DFT results

Calculations on Sn3Si4C3 (Cm, No. 8) with SG4 yield a near-Fermi-level density of states (DOS, window half-width ≈ 0.4 eV) of 0.183 states/eV per atom.
Calculations on ZrNb2Pd3Zn6 (Imm2, No. 44) with HISS yield a near-Fermi-level density of states (DOS, window half-width ≈ 0.4 eV) of 0.262 states/eV per atom.
Calculations on SrCaIr2Fe2Ge4 (C222, No. 21) with PBEsol (remark: doubtful: it relaxed to a cell whose proportions differ from the given one's by over 8%) yield a near-Fermi-level density of states (DOS, window half-width ≈ 0.4 eV) of 0.685 states/eV per atom, a near-E_F spin polarization of -40.32 %, a Voigt–Reuss–Hill shear modulus of 56.89 GPa, a polycrystalline Young's modulus (Hill) of 145.2 GPa, a maximum zone-centre vibrational frequency of the computational cell of 278.2 cm-1 and a maximum spin magnetic moment on a single atom of 0.847 μ_B.
With r2SCAN, we obtain for Cd6STe5 (P-3m1) (remark: doubtful) a near-Fermi-level density of states (DOS, window half-width ≈ 0.4 eV) of 0.323 states/eV per atom.
Calculations on Pd4S3O (I-42m, No. 121) with r2SCAN yield a near-Fermi-level density of states (DOS, window half-width ≈ 0.4 eV) of 0.250 states/eV per atom, a Voigt–Reuss–Hill shear modulus of 22.95 GPa, a polycrystalline Young's modulus (Hill) of 64.76 GPa, a maximum zone-centre vibrational frequency of the computational cell of 447.1 cm-1, a mixing energy relative to PdO and PdS in the P42/mmc structure of 38.35 meV/atom and a Poisson's ratio (Voigt–Reuss–Hill average) of 0.411.
Calculations on Cr4IrRh3 (I4/mmm, No. 139) with HSE06 yield a near-Fermi-level density of states (DOS, window half-width ≈ 0.4 eV) of 0.542 states/eV per atom, a Voigt–Reuss–Hill shear modulus of 183.0 GPa, a polycrystalline Young's modulus (Hill) of 459.1 GPa, a maximum zone-centre vibrational frequency of the computational cell of 258.9 cm-1, a Poisson's ratio (Voigt–Reuss–Hill average) of 0.254 and a polycrystalline longitudinal sound velocity of 6.858 km s⁻¹.
With rev-vdW-DF2, we obtain for Ti6HfNb2In3 (Cmmm, No. 65) (under biaxial strain of +2.4% in the (001) plane) a near-Fermi-level density of states (DOS, window half-width ≈ 0.4 eV) of 1.253 states/eV per atom.
Calculations on Ti6Nb4CoPd (I4/mmm, No. 139) (under biaxial strain of +1.5% in the (110) plane) with LDA yield a near-Fermi-level density of states (DOS, window half-width ≈ 0.4 eV) of 1.232 states/eV per atom and an average of the two in-plane principal stresses (tension taken as positive) of 1.841 GPa.
With HISS, we obtain for Zr4TiGa (P4/mmm) a near-Fermi-level density of states (DOS, window half-width ≈ 0.4 eV) of 0.860 states/eV per atom.
With r2SCAN, we obtain for B2 lithium auride (1/1 superlattice) a near-Fermi-level density of states (DOS, window half-width ≈ 0.4 eV) of 0.223 states/eV per atom.
Calculations on La4Pb3GeO4 (I4mm, No. 107) with LDA (remark: doubtful) yield a near-Fermi-level density of states (DOS, window half-width ≈ 0.4 eV) of 0.323 states/eV per atom.
Calculations on Ge9Sn5 (R3m) with LDA yield a near-Fermi-level density of states (DOS, window half-width ≈ 0.4 eV) of 0.089 states/eV per atom.
With r2SCAN, we obtain for Sr2Au2Zn3Si3 (C2, No. 5) a near-Fermi-level density of states (DOS, window half-width ≈ 0.4 eV) of 0.333 states/eV per atom and a maximum zone-centre vibrational frequency of the computational cell of 270.1 cm-1.
With HSE12, we obtain for MgCd2Nd (Fm-3m) (remark: doubtful: the run may have ended in a false, metastable or unconverged electronic or spin state) a near-Fermi-level density of states (DOS, window half-width ≈ 0.4 eV) of 1.090 states/eV per atom, a near-E_F spin polarization of 52.14 % and a maximum spin magnetic moment on a single atom of 3.748 μ_B.
With GFN1-xTB (tight binding), we obtain for 3R-niobium disulfide (R3m, No. 160) (remark: doubtful: it relaxed to a cell whose proportions differ from the given one's by over 8%) a near-Fermi-level density of states (DOS, window half-width ≈ 0.4 eV) of 0.991 states/eV per atom and a maximum zone-centre vibrational frequency of the computational cell of 342.7 cm-1.
With BEEF-vdW, we obtain for Ba4Pd4Te3Se (Imm2, No. 44) (under biaxial strain of +3% in the (010) plane, other dimensions fixed) a near-Fermi-level density of states (DOS, window half-width ≈ 0.4 eV) of 0.059 states/eV per atom.
With r2SCAN, we obtain for ZrZnAl2 (P4/mmm, No. 123) a near-Fermi-level density of states (DOS, window half-width ≈ 0.4 eV) of 0.239 states/eV per atom.
Calculations on Cd2SnSe2Te (C2/m, No. 12) with r2SCAN yield a near-Fermi-level density of states (DOS, window half-width ≈ 0.4 eV) of 0.146 states/eV per atom and a maximum zone-centre vibrational frequency of the computational cell of 153.0 cm-1.
Calculations on Fe3MoAl2 (P3m1) with LDA yield a near-Fermi-level density of states (DOS, window half-width ≈ 0.4 eV) of 0.855 states/eV per atom, a near-E_F spin polarization of -2.08 % and a maximum spin magnetic moment on a single atom of 2.193 μ_B.
Calculations on Ta2HfSi3C6 (P3m1) with HSE12s yield a near-Fermi-level density of states (DOS, window half-width ≈ 0.4 eV) of 0.260 states/eV per atom.
With r2SCAN-L, we obtain for LaAuGa (Imm2) a near-Fermi-level density of states (DOS, window half-width ≈ 0.4 eV) of 0.510 states/eV per atom.
Calculations on LaY4Ta2O12 (Cm) with HISS+SOC (remark: doubtful: a missing or small moment may come from starting with too little spin, or none) yield a near-Fermi-level density of states (DOS, window half-width ≈ 0.4 eV) of 0.064 states/eV per atom.
Calculations on GaAl6Sb3As4 (C2/m, No. 12) with r2SCAN yield a near-Fermi-level density of states (DOS, window half-width ≈ 0.4 eV) of 0.330 states/eV per atom.
Calculations on Pt2S2SeTe (P1, No. 1) with optB88-vdW yield a near-Fermi-level density of states (DOS, window half-width ≈ 0.4 eV) of 0.261 states/eV per atom.
With WC, we obtain for MoPt3 (P6_3/mmc, No. 194) a near-Fermi-level density of states (DOS, window half-width ≈ 0.4 eV) of 0.817 states/eV per atom.
With MS0, we obtain for CrRh2Sn (I4/mmm) a near-Fermi-level density of states (DOS, window half-width ≈ 0.4 eV) of 0.362 states/eV per atom and a maximum spin magnetic moment on a single atom of 2.939 μ_B.
Calculations on Lu3Ni2O6 (I4/mmm, No. 139) (cell parameters taken from La3Ni2O6) with HSE06 yield a near-Fermi-level density of states (DOS, window half-width ≈ 0.4 eV) of 0.058 states/eV per atom.
With WC, we obtain for Sc4ZrTiIn6 (I4/mmm, No. 139) a near-Fermi-level density of states (DOS, window half-width ≈ 0.4 eV) of 0.901 states/eV per atom and a maximum spin magnetic moment on a single atom of 0.017 μ_B.
Calculations on Ca2Pt5AuAl4 (Cmmm) (-0.75% uniaxial strain along [001]) with PBEsol (remark: doubtful) yield a near-Fermi-level density of states (DOS, window half-width ≈ 0.4 eV) of 0.297 states/eV per atom.
Calculations on La2MnZnN (P4/mmm, No. 123) with AM05 yield a near-Fermi-level density of states (DOS, window half-width ≈ 0.4 eV) of 0.728 states/eV per atom and a maximum spin magnetic moment on a single atom of 2.537 μ_B.
Calculations on VAu3 (R-3m, No. 166) with r2SCAN yield a near-Fermi-level density of states (DOS, window half-width ≈ 0.4 eV) of 0.796 states/eV per atom, a near-E_F spin polarization of 53.97 % and a maximum spin magnetic moment on a single atom of 2.828 μ_B.
With HSE12, we obtain for Ti4In (Immm, No. 71) a near-Fermi-level density of states (DOS, window half-width ≈ 0.4 eV) of 0.474 states/eV per atom.